Computed values

| crystal | space group | case | method | remark | result |
|---|---|---|---|---|---|
| the reaction Rh(acac)(CO)2* → Rh(CO)2* + acac* on Rh(111) precovered with 15.9 Zn per nm² | - | 1.57 nm² cell, acac: acetylacetonate | rev-vdW-DF2 | this method missed its lab check on clean surfaces' barriers; the saddle is mainly another motion than the bond's breaking; it binds differently on the clean surface | TS energy shift, covered minus clean surface, gas-referenced 1.66 eV |
| HfO<sub>2</sub>:Ce (Pca2₁, Ce on 6.25% of cation sites) | - | +1% biaxial strain relative to the polar phase's (001) plane, lowest-energy orientation for this phase, one Hf<sub>30</sub>Ce<sub>2</sub>O<sub>64</sub> SQS cell | r2SCAN+rVV10 | - | effective coordination number of cerium 6.7; mean bond distance of Ce to its bonded neighbours 2.266 angstrom; effective coordination number of hafnium 6.7; mean bond distance of Hf to its bonded neighbours 2.138 angstrom; effective coordination number of oxygen 3.4; mean bond distance of O to its bonded neighbours 2.142 angstrom |
| near-interface Ga dangling bond (N3 backbonds) + SH, SiO<sub>2</sub> on polar Al<sub>0.25</sub>Ga<sub>0.75</sub>N | - | Al<sub>0.25</sub>Ga<sub>0.75</sub>N side of interface 1 with SiO<sub>2</sub> (Al<sub>0.25</sub>Ga<sub>0.75</sub>N(0001), metal polarity), distance 0.6 Å | r²SCAN | one site in one model; shallow levels aren't counted; a lower structure may be missing; the passivant also bonds to other atoms; the passivant doesn't stay bonded at the defect; the defect moves or rebonds away from this site; a nearby site is lower; a lower state of another sort isn't counted; its depth differs with its charge | stable defect charge at E<sub>F</sub> − E<sub>V</sub> = 0, with E<sub>V</sub> that of Al<sub>0.25</sub>Ga<sub>0.75</sub>N 2 e; q (E<sub>F</sub> at Al<sub>0.25</sub>Ga<sub>0.75</sub>N CBM) 0.00 e |
| InP(110) (bare) | - | band of the symmetric C-H stretch of CH3 bonded to Si (3 modes per cell) at the reacting site after the step SiMe3(NMe2) → SiMe3* + NMe2*, 1.5 nm² surface cell | GGA-PBEsol | the product may have lower forms | mean length of the bonds involved in the stretch 1.105 angstrom |
| a-GaZnO (Ga:Zn = 2:1) | - | Ga atom (bonded to 4 O; to 5 O without the defect; 2.88 Å from the defect) at an O vacancy (charge 0; the missing O was bonded to 3 Ga; nearest metals Ga at 1.3 Å, Ga at 1.8 Å, Ga at 2.9 Å, Zn at 3.4 Å and Ga at 3.5 Å) | r²SCAN | not checked against measurements; a learned potential made the glass; includes a lasting rearrangement of the glass; with the core hole its sign may differ | Ga 1s XPS binding energy shift (initial-state approximation) referenced to the mean of all Ga sites in the defect-free film 0.21 eV; initial-state ΔBE(Ga 1s) vs. the same atom without the defect 0.12 eV |
| zinc-blende GeSi | F-43m | Sn on Si's site, ordered model, neutral | HSE06 (partly with r2SCAN force constants) + T-matrix | not checked against measurements; the real, disordered material conducts heat much less well | lowest resonant phonon-scattering frequency, sharp or broad, from the scattering phase shifts 2.3 THz |
| one Si atom on free-standing graphene with a divacancy rebuilt as three pentagons and three heptagons | - | - | RPBE-D3(0) on r2SCAN+rVV10 geometries | r2SCAN+rVV10 missed the one such barrier measured; bonds of the sheet break open; partly strain, at r2SCAN+rVV10's lattice constant | penetration barrier through the sheet from the landing site 3.13 eV; transition-state energy for permeation relative to the free atom 0.39 eV; E<sub>TS</sub> for crossing the sheet vs an adatom on the pristine sheet 0.82 eV |
| cation-codoped polar orthorhombic Hf<sub>0.5</sub>Zr<sub>0.5</sub>O<sub>2</sub> containing Sc (12.5% of cation sites) and Mo (6.25% of cation sites) | - | relaxed lattice parameters and positions (zero stress), one Hf<sub>13</sub>Zr<sub>13</sub>Sc<sub>4</sub>Mo<sub>2</sub>O<sub>64</sub> SQS, no configurational averaging | DFT-LDA | not checked against measurements | ε<sub>∞</sub> (mean) 5.60 |